DFT results

AM05 gives Ca2MoWO8 (space group I-4) (1 + 1 superlattice) (remark: doubtful) an electron effective mass of 3.71 m0.